Crystal & Symmetry & System & Functional & Remark & Result \\
\hline
parallel bilayer of GaSe-type AlSe sliding from AbbA BccB to AbbA CaaC stacking & - & bottom-up stacking notation, uppercase anions & rev-vdW-DF2 & the same calculation in r2SCAN+rVV10 missed its lab check; sensitive to the choice of valence shells & shear domain-wall width w from the Frenkel-Kontorova (FK) model 4.36 nm \\
amorphous Nb₂O₅ with one added Zn atom & - & charge q = +2, EF − E_VBM = Eg/2, mean of the per-cell minimum-energy sites & r²SCAN+rVV10 on r²SCAN geometries & not checked against measurements; a learned potential made the glass & solution energy relative to bulk Zn -2.74 eV; solution energy relative to an isolated Zn atom -4.42 eV \\
gallium silicate model compound SiF₃-OGa(OH)₂(H₂O) undergoing Si–O cleavage by OH⁻ in aqueous medium & - & 1 M etchant, 3 more waters treated explicitly, associative channel & ωB97M-V/C-PCM//B3LYP-D4 & this method missed its lab check; the vibrations don't confirm a saddle; includes the metal's uptake of water; the metal may hold too few waters; forms with a further bridge, which can be much lower, were left out & Gibbs energy ΔG of the fourth TS (silicon–oxygen bond cleavage and hydrogen transfer) relative to the separate reactants at 25 °C -53.7 kJ mol⁻¹ \\
amorphous HfSiO4 & - & reaction Si-O + HBr → Si-Br + H-O of one molecule with one Si-O bond, at one 1.62 Å bond picked as typical, with the attacked Si bonded to 4 O, and the leaving O to 2 Si at an angle of 138° to the bond & PBE0-D3(BJ) on r²SCAN+rVV10 geometries & the same calculation in r2SCAN+rVV10 missed its lab check on reaction energies; a learned potential made the glass; other bonds change too; the search is unsure in glasses with a metal & ΔE_rxn (vs. free molecule + empty glass, negative = favourable) 0.78 eV \\
fluorinated monoclinic HfO2(-111), with 18.3 F per nm² & - & recoil ejection of F from the surface, kick 50° from the outward normal at a random open azimuth to the F atom, which has 1 F-Hf bond to the surface and is outermost, 1.31 nm² cell at 0 K & r²SCAN molecular dynamics & not checked against measurements & estimated kinetic energy remaining in the outward motion of F once free of the surface, given a recoil of 11.14 eV 0.20 eV; estimated kinetic energy remaining in the outward motion of F once free of the surface, given a recoil of 13.14 eV 0.89 eV; estimated kinetic energy remaining in the outward motion of F once free of the surface, given a recoil of 16.05 eV 2.04 eV \\
monoclinic ZrO₂ & P2₁/c, no. 14 & interstitial oxygen, M_tot = 0 μ_B at q = 0, M_tot = 1 μ_B at q = -1 & DD-r²SCAN + one-dimensional multiphonon theory with HSE06 coupling & a lower electronic state was found; one charge is never the lowest (negative U); one vibration describes it poorly; from an extrapolated curve; such values missed their lab check badly, and real capture can be far faster & direct multiphonon electron capture cross-section at 300 K, charge state 0 9.5e-16 cm² \\
hydroxylated wurtzite ZnO(10-10), with 3.0 terminal OH, 3.0 bridging OH and 3.0 H2O per nm² & - & Cl atom (in Cl3Si; bonded to Si; one of 3 alike) of the adsorbed product of the step O-H* + SiCl4 → O-SiCl3* + HCl, coverage 0.75 per nm² & r²SCAN ΔSCF on r²SCAN+rVV10 geometries & not checked against measurements; the product may have lower forms & Cl 2p3/2 core-electron binding energy shift (ΔCEBE) relative to Cl bound to Si in an isolated SiCl₄ molecule -1.89 eV; initial-state contribution to the Cl 2p3/2 core-level shift relative to Cl bonded to Si in gas-phase SiCl₄ -0.80 eV; final-state term of ΔBE(Cl 2p3/2) vs. gas-phase SiCl₄ (reference Cl bonded to Si) -1.09 eV \\
ScAl₃ & Pm3̄m, no. 221 & potassium diffusion by exchange with a vacancy, on the Al sublattice, in a pair with one Al vacancy & PBEsol on r²SCAN geometries & not checked against measurements; activation energies built on it missed their lab check & activation energy for migration in three dimensions 1.73 eV; energy of the highest solute–vacancy exchange transition state above the lowest-energy solute–vacancy pair 1.73 eV \\
surface reaction Ru(CH₃CH(CH₂)CH₃)F₄(ads) → RuF₄(ads) + CH₃CH(CH₂)CH₃(ads) on RuAl(110) with mixed Al/Ru termination & - & - & RPBE//rev-vdW-DF2 & - & activation energy (Ea) relative to the adsorbed reactant state 1.81 eV \\
clean Cu(111) + 6.1 Cl/nm² & - & recoil ejection of CuCl from the surface, whole CuCl group kicked away from the surface along its normal, ligands shared with neighbours included, 9 Cu-Cu and 2 Cl-Cu surface bonds, Cu 1.86 Å below the topmost atom, 0.66 nm² slab cell at 0 K, single trajectory, 6.766 eV recoil & r²SCAN molecular dynamics & - & maximum restoring force on CuCl 1.77 eV/Å; CuCl displacement along the outward normal at peak force 0.630 Å; ejection angle from the surface normal as the CuCl clears the surface 29 deg; surface-parallel component of the CuCl translational energy at escape 0.15 eV; internal (rotational + vibrational) kinetic energy of the ejected CuCl as it comes clear 0.24 eV; Ek(slab) when the CuCl gets clear of the surface 0.69 eV \\
near-interface O vacancy in HfO₂/SiO₂/strained Si₀.₅Ge₀.₅(001) (in-plane lattice constant of Si) & - & 0.3 Å into the Si0.5Ge0.5 from interface 1, the upper (001) face of Si0.5Ge0.5 against SiO2, total charge 0, reaction: Si-Si + H2O → Si-OH + H-Si & DFT (r2SCAN) & one path at one site in one model; only H's modes are counted; not checked against measurements & ZPE correction to Ea,fwd with ordinary hydrogen (protium) -0.171 eV; forward-barrier shift from zero-point motion with deuterium -0.121 eV; zero-point energy correction to the reverse barrier for hydrogen -0.064 eV; zero-point energy correction to the reverse barrier for deuterium -0.045 eV; zero-point vibrational energy (ZPVE) correction to the energy of reaction, with H -0.107 eV; change in reaction energy due to zero-point energy, deuterated -0.076 eV \\
Ta & Im3̄m, no. 229 & lanthanum diffusion by exchange with a vacancy, on the Ta sublattice, in a pair with one Ta vacancy & PBEsol on r²SCAN geometries & not checked against measurements & activation energy for migration in three dimensions 1.52 eV; energy of the highest solute–vacancy exchange transition state above the lowest-energy solute–vacancy pair 1.52 eV; Eb(solute–vacancy), with Eb > 0 for attraction 1.40 eV \\
amorphous phase of InGaZnO₄ & - & reaction Zn-O + HCl → Zn-Cl + H-O of one molecule with one Zn-O bond, at one 2.05 Å bond picked for a low transition state, with the attacked Zn bonded to 4 O, and the leaving O to 2 Ga and 2 Zn at angles of 99°, 113° and 126° to the bond, in the product & r²SCAN+rVV10 & a learned potential made the glass; other bonds change too; the molecule falls apart with no barrier & attacked-Zn Bader charge 1.27 e; atoms-in-molecules (AIM) net charge of the leaving oxygen -1.31 e; Bader charge q of the Cl from the incoming molecule -0.65 e; Bader charge of the transferred hydrogen 0.61 e \\
amorphous ZrO₂/amorphous SiO₂ heterostructure & - & O atom (bonded to 2 Si at 1.62 to 1.63 Å and 1 Zr at 2.73 Å; 3.8 Å from the defect's centre; 0.7 Å into the amorphous SiO2 from the interface) at interstitial H (charge -1; 0.4 Å into the amorphous SiO2 from the interface) in a stack & HSE06 ΔSCF & atoms' shifts narrowly missed their lab check; one small model of the interface; includes a wider rearrangement of the stack; includes this model's interface dipole & O 1s core-level shift with respect to the mean binding energy in the interior of a-ZrO₂ without the defect 1.58 eV \\
amorphous In-Ga oxide (In:Ga = 3:1) & - & O atom (bonded to 3 In; 3.08 Å from the defect) at interstitial H (charge -1; as H on metal; nearest metals In at 1.8 Å, In at 2.0 Å, Ga at 2.9 Å, In at 3.1 Å and In at 3.3 Å) & DFT (r2SCAN) & not checked against measurements; a learned potential made the glass; usually not the lowest form at this charge; without the cell's charged background, about 0.2 eV higher per unit of positive charge; with the core hole its sign may differ & initial-state contribution to the O 1s binding energy shift from the average over O atoms in the defect-free film -0.39 eV; initial-state oxygen 1s core-electron binding energy minus that of the same atom without the defect 0.16 eV \\
Os & P63/mmc & in shear on (0001) along [2-1-10], other stresses relaxed & DFT (r2SCAN) & past the first instability in r2SCAN & shortest interatomic distance d(Os–Os) at the highest stress for pairs that were neighbours before straining 2.58 Å; largest separation of initially neighboring osmium atoms at the highest stress reached 2.92 Å \\
bare molybdenum (110) substrate & - & band of the wag of H bonded to Mo and Si (one mode per cell) at the reacting site after the step SiH3* → SiH2* + H* (earlier: SiH4 dissociates at its bond to H), lateral cell size 1.1 nm² & r²SCAN+rVV10 & not checked against measurements; the product may have lower forms & out-of-plane IR intensity per cell 0.0 km/mol \\
amorphous mixed oxide of indium, gallium and zinc in the atomic proportions 2:3:1 & - & O atom (bonded to 2 Ga and 1 Zn; 2.94 Å from the defect) at interstitial H (charge -1; as a hydroxyl; nearest metals Ga at 2.3 Å, Zn at 2.5 Å, In at 2.6 Å, Ga at 3.1 Å and In at 3.1 Å) & HSE06 on r²SCAN geometries & such values missed their lab check; a learned potential made the glass; metals trap two of the electrons, and in HSE06 such forms are almost never as stable as charge +1; includes a lasting rearrangement of the glass & ¹⁷O quadrupole coupling constant (C_Q) -5.58 MHz \\
gaseous GeCl2(NHMe2) & - & name: dichloro(dimethylamine)germanium & G0W0@ωB97X-D3(BJ)//ωB97X-D3(BJ) & - & binding energy of occupied level 1, counted from the highest, with levels of like energy grouped 9.1 eV; binding energy of occupied level 2, counted from the highest, with levels of like energy grouped 10.5 eV; binding energy of occupied level 3, counted from the highest, with levels of like energy grouped 10.9 eV; binding energy of occupied level 4, counted from the highest, with levels of like energy grouped 11.0 eV; binding energy of occupied level 5, counted from the highest, with levels of like energy grouped 11.7 eV; binding energy of occupied level 6, counted from the highest, with levels of like energy grouped 12.3 eV \\
loss of one H atom from adsorbed CH₃CH₂I to the Ir(111) surface, leaving CH₂CH₂I* and H*, at an iodine precoverage of 4.8 atoms per nm² & - & simulation cell of 1.03 nm² in the surface plane & rev-vdW-DF2 & not checked against measurements & reaction energy relative to isolated adsorbed species, without coadsorbate interactions 0.04 eV \\
V₂N & P3̄1m, no. 162 & diffusion of interstitial platinum & DFT (r2SCAN) & not checked against measurements & in-plane migration barrier, (001) plane 2.76 eV; activation energy for migration in three dimensions 3.11 eV; solution energy at the highest saddle point, relative to bulk Pt 7.39 eV \\
α-cristobalite SiO₂(101) with a single-silanol density of 4.9 nm⁻² & - & reaction O-NbF4* + H2O → O-NbF3(OH)* + HF (co-reactant's ligand exchange; following O-H* + NbF5 → O-NbF4* + HF; the grafted Nb is bonded to one O and one OH of the surface), periodic cell with a 1.63 nm² cross section & transition-state theory on HSE06-D3(BJ)//r²SCAN+rVV10 with a ωB97M-V cluster correction & r2SCAN+rVV10 missed its lab check on barriers; the products lie above the transition state & log10 of the reaction rate per free site (s⁻¹) from the gas phase at 1 Torr and 200 °C 1.1; log10 of the reaction rate per free site (s⁻¹) from the gas phase at 1 Torr and 300 °C 1.2; log10 of the reaction rate per free site (s⁻¹) from the gas phase at 1 Torr and 400 °C 1.2; lg(k/s⁻¹) for passage over the barrier from the adsorbed state at 100 °C 0.8; lg(k/s⁻¹) for passage over the barrier from the adsorbed state at 200 °C 3.2; lg(k/s⁻¹) for passage over the barrier from the adsorbed state at 300 °C 4.7 \\
c-BAs & - & titanium atom occupying a boron lattice site, overall spin moment 0 μB when the defect charge is +1, 1 μB when it is 0, metastable arrangement when it is 0 & hybrid DFT (HSE06) & it has rearranged away from the named sites; such values missed their lab check & emission linewidth at 0 K for electron capture by the +1 charge state 0.08 eV; emission FWHM at 0 K for hole capture in charge state 0 0.13 eV \\
4H-SiC & P6₃mc, no. 186 & complex formed by a chlorine atom occupying a carbon lattice site and a vanadium atom occupying a silicon lattice site, 4H polytype, charge +2, spin 1, on the quasi-cubic site of C and the quasi-cubic site of Si, about C3v symmetry, nucleus: V with 4 C at 1.98 to 2.41 Å and 1 Cl at 2.35 Å, part of the defect and with the most spin & DD-PBE0 on HSE06 geometries & - & Voronoi spin population of the atom 1.730 electrons \\
6-layer WS₂ slab with layer registry AbA BcB CaC AbA BcB AbA, anions in capitals & - & bottom-up stacking notation, uppercase anions & optB86b-vdW & not checked against measurements & theoretical Eg 1.02 eV \\
aniline adsorbed on bare tetragonal W2N(001), of the β-Mo2N type & - & coverage 0.68 per nm², intact & vdW-DF2 & the surface is metastable, as it has a lower form & shortest bond from adsorbate C to surface W 2.33 Å \\
gas-phase insertion pathway from NiCl₂ + SiF₂ to Ni(SiClF₂)Cl & - & - & PBE0-D3(BJ)//ωB97X-D3(BJ) & the same calculation in ωB97M-V missed its lab check on activation energies & enthalpy of the activated complex at 298 K relative to the separated-reactant asymptote (triplet route, elementary step 2 of 2) -111.0 kJ mol⁻¹ \\
Si-H oxidation in SiH₂(SiH₃)-H by H₂O₂ with HF in water (Si cluster model) & - & 3 additional explicit water molecules, 1 M preassociated etchant, stepwise oxidation & DLPNO-CCSD(T)/CBS//B3LYP-D4 plus ωB97M-V/SMD solvation & this method missed its lab check & Gibbs energy change ΔG for forming the prereaction complex from the separated reactants at 25 °C 30.2 kJ mol⁻¹; free energy of activation from the separated reactants to the first transition state at 25 °C (Si–F bond formation with 2 hydrogen transfers) 104.9 kJ mol⁻¹; Gibbs free energy of the intermediate (adduct) relative to the separated reactants at 25 °C 97.6 kJ mol⁻¹; Gibbs free energy of TS2 (H–O formation, Si–H and O–O cleavage, H transfer) relative to the separated reactants at 25 °C 148.1 kJ mol⁻¹; Gibbs free energy of the product complex relative to the separated reactants at 25 °C -402.2 kJ mol⁻¹ \\
clean C54-TiSi₂(001) slab & - & surface Ti atom (bonded to H and 8 Si, and to C and Al of the adsorbate; level with the adsorbate-free surface's top heavy atom) beside reacted AlHMe2 (split into C2H6Al (on Si and Ti) and H (on Si and Ti)), areal coverage of 0.64 per square nanometer & r²SCAN ΔSCF on r²SCAN+rVV10 geometries & its lab check passed, but had no case like this; the thin slab distorts; the surface is metastable, as it has a lower form; other products may be lower & Ti 2p3/2 binding energy shift relative to the substrate peak 0.60 eV; initial-state Ti 2p3/2 chemical shift referenced to the substrate signal 1.03 eV; final-state term of ΔEB(Ti 2p3/2) relative to the substrate peak -0.43 eV \\
MgF₂(110) surface & - & reaction Mg* + 2 F* + 2 iPrOH(g) → Mg vacancy + Mg(OiPr)2(g) + 2 HF(g) at a top Mg atom (originally bonded to 5 F), lateral cell area of 1.58 nm² & ωB97M-V//r²SCAN+rVV10 & r2SCAN+rVV10 missed its lab check on which materials etch & ΔE_overall per atom removed 7.27 eV \\
gaseous SiH2(OMe)2 & - & name: dimethoxysilane & G0W0@ωB97X-D3(BJ)//ωB97X-D3(BJ) & not checked against measurements & binding energy of occupied level 12, counted from the highest, with levels of like energy grouped 22.8 eV; binding energy of occupied level 13, counted from the highest, with levels of like energy grouped 31.4 eV \\
hexagonal GeO₂ & - & complex formed by a fluorine atom occupying an oxygen lattice site and a fluorine atom occupying an oxygen lattice site, charge +1, spin 1/2, about C1 symmetry, nucleus: O with 3 Ge at 1.82 to 2.08 Å, 2.08 Å from the atom with the most spin & r²SCAN on HSE06 geometries & this charge is never the stable one; in a test radical the isotropic part was over 25% off the all-electron value & isotropic part of the ¹⁷O hyperfine tensor -120 MHz; ¹⁷O dipolar hyperfine coupling T (A∥ = a_iso + 2T) -13.1 MHz \\